| formula | space group | system | method | remark | result |
|---|---|---|---|---|---|
| cupric telluride | P$\bar{3}$m1 | - | RPBE | on (0001) | potential of zero charge (RPBE) 0.15 V; double-layer capacitance (RPBE) 13.2 μF/cm² |
| lithium tetraselenophosphate | Pmn2$_{1}$ | - | r2SCAN meta-GGA | - | density ρ 3.29 g/cc; energy above the lowest-energy combination of other phases 14 meV/atom; atomisation energy per atom 3.18 eV/atom |
| Na6BaTi8O20 | R-3 | neutral O vacancy, O-rich | r2SCAN+U | - | formation energy E$_{f}$ 5.6 eV |
| CuMgZn10S11Cl | Pmc21 | - | r2SCAN+rVV10 | - | volume per atom 20 Å³ per atom |
| La$_{2}$Pd$_{4}$Ga$_{3}$ | Cmce | - | r2SCAN meta-GGA | - | total magnetic moment per atom 0.0 μ_B/atom |
| LiTa$_{3}$Os$_{4}$ (114) surface | I4/mmm | - | r2SCAN meta-GGA | - | WF 4.8 eV |
| YHfRu2 | Fm-3m | - | r2SCAN meta-GGA | - | volume per atom 18 Å³ per atom |
| Sc$_{2}$VO$_{5}$ (010) surface | P2$_{1}$/m | on: anion | r2SCAN+U | - | E$_{ads}$(H) on an anion -0.35 eV |
| V$_{2}$Tc | Cmmm | - | r2SCAN meta-GGA | - | K$_{0}$ 247 GPa |
| Co$_{3}$Ge$_{2}$Sb | P6/mmm | - | r2SCAN meta-GGA | - | K$_{0}$ 171 GPa |
| Cu$_{2}$Cd$_{2}$Zn$_{5}$GeS$_{10}$ | C2 | - | DD-r2SCANH with spin-orbit coupling | - | DD-r2SCANH minimum direct gap minus fundamental gap 0.00 eV |
| Sc2Se2S | Fddd | - | r2SCAN meta-GGA | - | computed E$_{g}$^dir 1.11 eV |